Q: What does kinetic Monte Carlo on the mean of r2SCAN and BEEF-vdW give for atomic oxygen on the V(110) surface following a 1000 L O2 exposure at 250 K (remark: a bulk oxide is more stable)?
A: The O_ads coverage is 1 ML.

Q: What does kinetic Monte Carlo on r2SCAN give for atomic oxygen on the Ru(0001) surface following a 7 L O2 exposure at 400 K?
A: The O_ads coverage is 0.21 ML.

Task: estimate the kinetic Monte Carlo on r2SCAN result for the oxygen left on a one-atom-thick platinum overlayer on the (111) face of iridium by an exposure of 1000 L to O2 at 350 K.
Answer: O_ads coverage 0.00 ML

Task: estimate the kinetic Monte Carlo on the mean of r2SCAN and BEEF-vdW result for oxygen on a monolayer of Mo on W(110), after 1000 L of O2 at 250 K.
Answer: O_ads coverage 1 ML

Q: What does kinetic Monte Carlo on the mean of r2SCAN and BEEF-vdW give for atomic oxygen on the Rh(111) surface following a 100 L O2 exposure at 300 K?
A: The O_ads coverage is 0.46 ML.

Task: estimate the kinetic Monte Carlo on PET-MAD (a learned potential) result for oxygen on Ti(0001), after 3 L of O2 at 350 K.
Answer: O_ads coverage 0.55 ML

Task: estimate the kinetic Monte Carlo on the mean of r2SCAN and BEEF-vdW result for oxygen on a monolayer of Rh on Pt(111), after 300 L of O2 at 600 K.
Answer: O_ads coverage 0.74 ML

Q: What does kinetic Monte Carlo on PET-MAD (a learned potential) give for atomic oxygen on the Zr(0001) surface following a 1 L O2 exposure at 300 K?
A: The O_ads coverage is 0.40 ML.

Q: What does kinetic Monte Carlo on the mean of r2SCAN and BEEF-vdW give for atomic oxygen on the Os(0001) surface following a 100 L O2 exposure at 300 K?
A: The O_ads coverage is 0.63 ML.

Task: estimate the kinetic Monte Carlo on the mean of r2SCAN and BEEF-vdW result for the oxygen left on a one-atom-thick platinum overlayer on the (0001) face of ruthenium by an exposure of 30 L to O2 at 200 K.
Answer: O_ads coverage 0.00 ML

Q: What does kinetic Monte Carlo on PET-MAD (a learned potential) give for atomic oxygen on the W(110) surface following a 1000 L O2 exposure at 250 K?
A: The O_ads coverage is 0.76 ML.